Q: What does r²SCAN give for LaO6SbZr [P-31c]?
A: The electron mass (in the ab plane) is 0.70 m_e and the electron mass (along c) is 5.0 m_e.

Q: What does r2SCAN+rVV10 give for C6H6BrClKNO3S [P2_1/c]?
A: The mean Bader basin volume (Br) is 33.2 Å³ and the mean Bader basin volume (Cl) is 29.4 Å³.

Task: estimate the r2SCAN+U result for Cl2FMnRb [P4/mmm].
Answer: electron density of states mass 0.44 m_e, effective density of conduction states at 300 K 7.3e+18 per cm³, distance to the next conduction band of its spin 0.21 eV, hole mass 4.6 m_e, hole density of states mass 13 m_e and effective density of valence states at 300 K 1.2e+21 per cm³

Task: estimate the r2SCAN+U+rVV10 result for F6Ga2Ti [P-3m1].
Answer: hole mass (in the ab plane) 0.26 m_e and hole mass (along c) 4.0 m_e